Crystal; Symmetry; System; Functional; Result
LaAuSbBi; Pmm2; -; PBEsol; "lattice constant a 4.542 Å; b 4.545 Å; cell length c 10.11 Å; density ρ 10.61 g/cc; mean NN distance 3.059 Å; average distance from La to its 12 nearest neighbors 3.360 Å"
silicon disulfide; -; isolated sheet, two layers, parallel, S over S; HSE06+D3; "lattice constant a 3.257 Å; mean NN distance 2.289 Å; height difference Δz between the highest and lowest atoms 9.046 Å; spacing d between monolayer centers in the bilayer 6.437 Å"
PbZnSe2; -; isolated sheet; rev-vdW-DF2; "lattice constant a 4.048 Å; mean NN distance 2.603 Å; height difference Δz between the highest and lowest atoms 4.893 Å"
CaTlSCl; -; sheet, two layers, turned 180°, Tl over S; r2SCAN+rVV10; "lattice constant a 4.036 Å; mean NN distance 2.805 Å; height difference Δz between the highest and lowest atoms 12.83 Å; spacing d between monolayer centers in the bilayer 8.025 Å"